DFT results

skutterudite IrP3 [Im-3], P vacancy
functional: DD-RSH-CAM
(0/1-) thermodynamic transition level above the valence band edge: 0.00 eV
(0/1-) thermodynamic transition level below the conduction band edge: 0.51 eV
(1-/2-) thermodynamic transition level above the valence band edge: 0.18 eV
(1-/2-) thermodynamic transition level below the conduction band edge: 0.33 eV

AgBiS2 [R-3m, No. 166], sulfur-site vacancy
functional: DD-RSH-CAM
remark: further charges may be stable
(2+/0) thermodynamic transition level above the valence band edge: 0.60 eV
(2+/0) thermodynamic transition level below the conduction band edge: 0.43 eV

AgCuCdSnSe4 [I-4], N on Se's site
functional: DFT-HSE06
(0/1-) thermodynamic transition level above the valence band edge: 0.15 eV
(0/1-) thermodynamic transition level below the conduction band edge: 0.46 eV

BaNb2O6 [Pbam, No. 55], niobium-site vacancy
functional: r2SCAN with HSE06 band edges
(3+/2+) thermodynamic transition level above the valence band edge: 0.70 eV
(0/1-) thermodynamic transition level above the valence band edge: 1.86 eV
(0/1-) thermodynamic transition level below the conduction band edge: 2.22 eV
(1-/5-) thermodynamic transition level above the valence band edge: 1.90 eV
(1-/5-) thermodynamic transition level below the conduction band edge: 2.18 eV

a-SrTiO3, aluminum in an interstitial position, ⟨…⟩ over sites
functional: DFT-HSE06
remark: this method failed its lab check; a learned potential made the glass; the carrier often lies away from the defect
(3+/2+) thermodynamic transition level above the valence band edge: 3.52 eV
(3+/2+) thermodynamic transition level below the conduction band edge: 1.28 eV
(2+/1+) thermodynamic transition level above the valence band edge: 3.73 eV
(2+/1+) thermodynamic transition level below the conduction band edge: 1.08 eV
(3+/1+) thermodynamic transition level above the valence band edge: 3.62 eV
(3+/1+) thermodynamic transition level below the conduction band edge: 1.18 eV

ScNbO4 [Pnc2, No. 30], titanium incorporated on the niobium sublattice
functional: r2SCAN with HSE06 band edges
(0/1-) thermodynamic transition level above the valence band edge: 1.11 eV
(0/1-) thermodynamic transition level below the conduction band edge: 3.81 eV

B20 RuGe [P213, No. 198], germanium-site vacancy
functional: r2SCAN with HSE06 band edges
(1-/2-) thermodynamic transition level above the valence band edge: 0.33 eV
(1-/2-) thermodynamic transition level below the conduction band edge: 0.28 eV

diamond (C), arsenic–phosphorus defect pair (As_C–P_C)
functional: DFT-r2SCAN
remark: As_C–P_C(0) is lower with its parts further apart; As_C–P_C(-1) is lower with its parts further apart
(0/1-) thermodynamic transition level above the valence band edge: 4.65 eV

CdIn4As4S [R3m, No. 160], sulfur-site vacancy
functional: DFT-HSE06
remark: further charges may be stable
(2+/0) thermodynamic transition level above the valence band edge: 0.14 eV
(2+/0) thermodynamic transition level below the conduction band edge: 0.33 eV

BaAu2SnS4 [C2221, No. 20], chromium incorporated on the tin sublattice
functional: DD-RSH-CAM
remark: further charges may be stable
(0/1-) thermodynamic transition level above the valence band edge: 0.19 eV
(0/1-) thermodynamic transition level below the conduction band edge: 1.63 eV
(1-/2-) thermodynamic transition level above the valence band edge: 1.33 eV
(1-/2-) thermodynamic transition level below the conduction band edge: 0.49 eV

amorphous MgAl2O4, interstitial Ag, mean over sites
functional: DFT-r2SCAN
remark: the same calculation in HSE06 failed its lab check; a learned potential made the glass
(3+/2+) thermodynamic transition level above the valence band edge: -0.63 eV
(3+/1+) thermodynamic transition level above the valence band edge: -0.46 eV

Ta9VO25 [I-4, No. 82], native vanadium interstitial
functional: r2SCAN with HSE06 band edges
remark: further charges may be stable
(5+/4+) thermodynamic transition level above the valence band edge: 0.79 eV